According to ωB97X-D3(BJ), the gas-phase reaction SnCl2 + HN(CH3)2 → Sn(N(CH3)2)Cl + HCl has a Sn-N distance (new bond in the first product) of 2.01 Å, a Sn-N Mayer bond order (new bond in the first product) of 1.04, a Hirshfeld charge on the Sn in the first product of 0.40 e, a H-Cl distance (new bond in the second product) of 1.28 Å and a H-Cl Mayer bond order (new bond in the second product) of 0.99.